Formula & Symmetry & System & Theory & ΔE$_{ads}$ of undissociated CH$_{4}$ at the r²SCAN level [eV] \\
\hline
Zn2TaN3 & Cmc21 & (010) surface & r2SCAN & -0.63 \\
GaIrTb & Pnma, no. 62 & (101) surface plane & r2SCAN & -0.21 \\